DFT results

1. Rh3In2Sn2 (space group R-3m): r²SCAN density 9.99 g/cm³, energy above competing phases 13 meV/atom, cohesive energy 4.42 eV/atom, states at Fermi level 0.25 per eV per atom
2. tetragonal ZnCu3 (space group I4/mmm, No. 139): r²SCAN energy of formation -0.07 eV per atom [measured: ZnCu3 (phase not stated): formation enthalpy = -30.1 kJ/mol (298 K)]
3. orthorhombic FeDy3Si2 (space group Pnma, No. 62): r²SCAN (remark: 4f moments left out) net moment 0.18 μB per atom
4. tetragonal TiHfPb2O6 (space group I4mm, No. 107), (0 0 1) facet: r²SCAN (remark: may be polar) surface energy 1.81 J/m²
5. orthorhombic Sb3AsS6 (space group Pmc21, No. 26): diffusion Monte Carlo on cohesion (with LDA's fixed nodes, against r²SCAN+rVV10) correction by diffusion Monte Carlo to the cohesive energy -0.22 eV per atom
6. tetragonal Ni12Fe3Li (space group P4/mmm, No. 123), (0 0 1) facet: r²SCAN surface energy 1.98 J/m²
7. monoclinic FeMnSi2 (space group P21, No. 4): r²SCAN density 6.10 g/cm³, energy above competing phases 40 meV/atom, cohesive energy 4.60 eV/atom, states at Fermi level 0.50 per eV per atom
8. hexagonal delafossite CuYO2: r²SCAN volume 15.3 Å³ per atom
9. orthorhombic VNbO5 (space group Pnma, No. 62): HSE06 calculated least direct gap 3.31 eV, calculated band gap with spin-orbit coupling 3.26 eV
10. Co2TiGe (space group Fm-3m), (111) surface: r²SCAN surface energy 2.54 J/m²
11. rhombohedral MnTl3O6 (space group R-3, No. 148): HSE06 net moment 0.10 μB per atom
12. orthorhombic MgBa2P2 (space group Cmc21, No. 36): r²SCAN+rVV10 density 3.97 g/cm³, energy above competing phases -14 meV/atom, cohesive energy 3.88 eV/atom
13. orthorhombic AlBa3S4Cl (space group Pnma, No. 62): G0W0 with the Bethe-Salpeter equation (from r²SCAN) (remark: estimated for the indirect exciton, with the direct one at 4.73 eV) calculated optical gap by G0W0 and the Bethe-Salpeter equation 4.61 eV
14. Ag2MgGeS4 (space group P-42m): r²SCAN energy of formation -0.62 eV per atom
15. ScHf (space group P-6m2): r²SCAN shear modulus 51 GPa, Young's modulus 127 GPa
16. monoclinic PtBaI6 (space group C2/c, No. 15): r²SCAN volume 40.7 Å³ per atom